Simulation summary

When a Zn atom (bonded to 4 O; 2.39 Å from the defect) at two interstitial H from a split H2 (charge 0; as one H on metal and a hydroxyl; the metals nearest to either H are Zn at 1.6 Å, Zn at 2.4 Å, Zn at 2.5 Å, In at 2.6 Å and In at 2.7 Å) in a-InZnO (In:Zn = 1:5) is calculated with LAK on r2SCAN geometries (remark: such values missed their lab check; a learned potential made the glass; includes a lasting rearrangement of the glass), the QCC C_Q for Zn-67 is 17.6 MHz.
We ran LAK on r2SCAN geometries on a Zn atom (bonded to 4 O; 2.03 Å from the defect) at an O vacancy (charge +2; the missing O was bonded to 5 Zn; nearest metals Zn at 2.0 Å, Zn at 2.1 Å, Zn at 2.1 Å, Zn at 2.5 Å and Zn at 2.5 Å) in a-InZnO (In:Zn = 1:2) (remark: such values missed their lab check; a learned potential made the glass; includes a lasting rearrangement of the glass) and found that its QCC C_Q for Zn-67 is -20.7 MHz.
We ran LAK on r2SCAN geometries on a Zn atom (neighbours O at 1.91 and 1.93 Å; H at 1.64 Å; nearest metal Zn at 2.57 Å; 1.64 Å from the defect) at an O vacancy with one H 2.9 Å away (charge -1; as H on metal; the missing O was bonded to 4 Zn; the metals nearest to the vacant site are Zn at 1.1 Å, Zn at 1.6 Å, Zn at 2.2 Å, Zn at 3.2 Å and Zn at 3.3 Å) in amorphous phase of In-Ga-Zn-O with 1:1:4 cation stoichiometry (remark: such values missed their lab check; a learned potential made the glass; metals trap two of the electrons, and in HSE06 such forms are almost never as stable as charge +1; includes a lasting rearrangement of the glass) and found that its QCC C_Q for Zn-67 is 33.3 MHz and its electric-field-gradient (EFG) asymmetry η is 0.05.
When a Zn atom (bonded to 4 O; 3.61 Å from the defect) at an O vacancy holding two H (charge +2; as one H on metal and a hydroxyl; the missing O was bonded to 1 Ga and 3 Zn; nearest metals Ga at 1.7 Å, Zn at 2.1 Å, Zn at 2.1 Å, Zn at 2.3 Å and Zn at 3.4 Å) in a-GaZnO (Ga:Zn = 1:5) is calculated with r²SCAN (remark: such values missed their lab check; a learned potential made the glass), the QCC C_Q for Zn-67 is 24.4 MHz and the electric-field-gradient (EFG) asymmetry η is 0.31.
When a Zn atom (bonded to 4 O; 3.48 Å from the defect) at an O vacancy (charge 0; the missing O was bonded to 3 In and 1 Zn; nearest metals Zn at 1.9 Å, In at 1.9 Å, In at 2.1 Å, In at 2.3 Å and Ga at 3.3 Å) in amorphous phase of In-Ga-Zn-O with 2:1:3 cation stoichiometry is calculated with r²SCAN (remark: such values missed their lab check; a learned potential made the glass), the QCC C_Q for Zn-67 is 33.7 MHz and the electric-field-gradient (EFG) asymmetry η is 0.75.
We ran LAK on r2SCAN geometries on a Zn atom (with a share of the trapped electrons; neighbours O at 1.92, 2.05 and 2.29 Å; nearest metal Ga at 2.33 Å; 4.18 Å from the defect) at interstitial H (charge -1; as a hydroxyl; nearest metals Zn at 2.4 Å, Zn at 2.4 Å, Zn at 2.5 Å, Zn at 2.6 Å and Ga at 2.7 Å) in a-GaZnO (Ga:Zn = 1:1) (remark: such values missed their lab check; a learned potential made the glass; metals trap two of the electrons; includes a lasting rearrangement of the glass) and found that its QCC C_Q for Zn-67 is -30.0 MHz and its electric-field-gradient (EFG) asymmetry η is 0.79.
We ran LAK on r2SCAN geometries on a Zn atom (bonded to 4 O at 1.93 to 2.05 Å) in amorphous In-Zn oxide (In:Zn = 1:3) (defect-free, quenched sample 5) (remark: such values missed their lab check; a learned potential made the glass; the sign means little, as η is near 1) and found that its QCC C_Q for Zn-67 is 21.4 MHz.
When a Zn atom (bonded to 4 O at 1.90 to 1.97 Å) in amorphous Ga-Zn oxide (Ga:Zn = 2:1) (defect-free, quenched sample 7) is calculated with LAK on r2SCAN geometries (remark: such values missed their lab check; a learned potential made the glass), the QCC C_Q for Zn-67 is 16.5 MHz.
When a Zn atom (bonded to 4 O; 2.44 Å from the defect) at an O vacancy holding one H (charge -1; as H on metal; the missing O was bonded to 1 Ga and 3 Zn; nearest metals Zn at 1.3 Å, Ga at 1.7 Å, Zn at 2.0 Å, Zn at 2.1 Å and Zn at 3.2 Å) in a-GaZnO (Ga:Zn = 1:2) is calculated with r²SCAN (remark: such values missed their lab check; a learned potential made the glass; it may ionize in a larger cell; metals trap two of the electrons, and in HSE06 such forms are almost never as stable as charge +1; the sign means little, as η is near 1), the QCC C_Q for Zn-67 is -28.8 MHz and the electric-field-gradient (EFG) asymmetry η is 0.95.
We ran HSE06 on r2SCAN geometries on a Zn atom (bonded to 5 O; 3.26 Å from the defect) at interstitial H (charge +1; as a hydroxyl; nearest metals In at 2.6 Å, In at 2.6 Å, Zn at 2.7 Å, Zn at 2.7 Å and In at 3.0 Å) in amorphous phase of In-Ga-Zn-O with 5:1:6 cation stoichiometry (remark: such values missed their lab check; a learned potential made the glass; the sign means little, as η is near 1) and found that its QCC C_Q for Zn-67 is -15.3 MHz.
When a Zn atom (bonded to 3 O and 1 H; to 4 O without the defect; 1.72 Å from the defect) at an O vacancy holding one H (charge +1; as H on metal; the missing O was bonded to 1 Ga and 2 Zn; nearest metals Zn at 1.8 Å, Ga at 1.8 Å, Ga at 2.8 Å, Zn at 2.9 Å and Zn at 3.4 Å) in amorphous phase of In-Ga-Zn-O with 1:3:6 cation stoichiometry is calculated with LAK on r2SCAN geometries (remark: such values missed their lab check; a learned potential made the glass), the QCC C_Q for Zn-67 is -11.6 MHz.